First-principles data

hydroxylated monoclinic ZrO$_{2}$(001), with 7.5 bridging OH per nm², after replacing 1.9 OH per nm² by Cl, 1.07 nm² supercell
functional: r2SCAN+rVV10
VBM of the upper half of the slab vs. vacuum: -7.37 eV
conduction band minimum of the slab's upper half relative to vacuum: -3.36 eV

OH-terminated Si(111) face (OH:Si = 1:1 in the top layer) after 0.9 OH per nm² are replaced by F, 1.15 nm² supercell
functional: HSE06//r2SCAN+rVV10
remark: r2SCAN+rVV10 missed its lab check on level shifts
VBM of the upper half of the slab vs. vacuum: -4.92 eV
conduction band minimum of the slab's upper half relative to vacuum: -3.38 eV

initially adsorbate-free β-Si$_{3}$N$_{4}$(0001) surface in a rearranged configuration, at an adsorbed HF loading of 1.3/nm², 1.50 nm² supercell
functional: r2SCAN+rVV10
VBM of the upper half of the slab vs. vacuum: -6.05 eV
conduction band minimum of the slab's upper half relative to vacuum: -2.79 eV

HCl-covered Ge(111):H (one H atop each top-layer Ge atom, 0.8 adsorbed HCl per nm²), 1.25 nm² supercell
functional: r2SCAN+rVV10
remark: a rebuilt layer, which a real surface needn't reach; this method missed its lab check on level shifts
VBM of the upper half of the slab vs. vacuum: -5.08 eV
conduction band minimum of the slab's upper half relative to vacuum: -4.26 eV

HCl-covered Cu$_{2}$O(111) (4.8 HCl/nm², initially bare), 1.24 nm² supercell
functional: HSE06//r2SCAN+rVV10
remark: a rebuilt layer, which a real surface needn't reach
VBM of the upper half of the slab vs. vacuum: -6.87 eV
conduction band minimum of the slab's upper half relative to vacuum: -4.70 eV

initially bare monoclinic WO3(001), after replacing 2.8 O per nm² by 2 F each, 1.08 nm² cell
functional: r2SCAN+rVV10
VBM of the upper half of the slab vs. vacuum: -9.19 eV
conduction band minimum of the slab's upper half relative to vacuum: -7.13 eV

amorphous HfO$_{2}$ with 6.7 OH/nm² after adsorption of 0.8 HF/nm², 1.20 nm² supercell
functional: HSE06//r2SCAN+rVV10
remark: a rebuilt layer, which a real surface needn't reach; one patch of a glass that a learned potential made
VBM of the upper half of the slab vs. vacuum: -6.52 eV
conduction band minimum of the slab's upper half relative to vacuum: -1.27 eV

HCl-covered GaAs(110) (8.9 HCl/nm², initially bare), 1.35 nm² supercell
functional: HSE06//r2SCAN+rVV10
remark: a rebuilt layer, which a real surface needn't reach; r2SCAN+rVV10 missed its lab check on level shifts
VBM of the upper half of the slab vs. vacuum: -5.77 eV
conduction band minimum of the slab's upper half relative to vacuum: -3.72 eV

AlN(10$\bar{1}$0) with one fluorine (F) on each top Al and one H on each top N, in which 4.3 N per nm² are replaced by 3 F each, 0.93 nm² supercell
functional: HSE06//r2SCAN+rVV10
remark: a rebuilt layer, which a real surface needn't reach
VBM of the upper half of the slab vs. vacuum: -8.79 eV
conduction band minimum of the slab's upper half relative to vacuum: -3.53 eV